Computed values

We ran evGW0 from r2SCAN on Sc3Ga5O12 (Ia-3d, cubic) and found that its smallest direct gap from eigenvalue self-consistent GW0 is 6.71 eV.
When chalcopyrite MgSiP2 (I-42d) is calculated with evGW0 from r2SCAN, the smallest direct gap from eigenvalue self-consistent GW0 is 2.43 eV. In the lab, it shows a band gap of 2.03 eV (chalcopyrite).
When Y3AlO6 (Cmc21) is calculated with evGW0 from r2SCAN, the smallest direct gap from eigenvalue self-consistent GW0 is 7.16 eV.
When Ge3Te2Se (P-3m1, trigonal) is calculated with evGW0 from r2SCAN, the smallest direct gap from eigenvalue self-consistent GW0 is 0.40 eV.
We ran evGW0 from r2SCAN on alpha-strontium cyanamide (Pnma, orthorhombic) and found that its smallest direct gap from eigenvalue self-consistent GW0 is 6.92 eV.
When MgZrO3 (R3c) is calculated with evGW0 from r2SCAN, the smallest direct gap from eigenvalue self-consistent GW0 is 7.64 eV.
When NaInS2 (I-42d) is calculated with evGW0 from r2SCAN, the smallest direct gap from eigenvalue self-consistent GW0 is 3.86 eV.
We ran evGW0 from r2SCAN on Ag24OS7F8 (R3, rhombohedral) and found that its smallest direct gap from eigenvalue self-consistent GW0 is 1.34 eV.